Simulation summary

[DFT (PBEsol)] (110) superlattice composed of the perovskites SrTiO3 and SrZrO3, alternating 2 and 2 cation planes, zero stress (remark: not checked against measurements): relative energy ΔE referenced to 0.5 perovskite SrTiO3 and 0.5 perovskite SrZrO3 = 77.7 meV per formula unit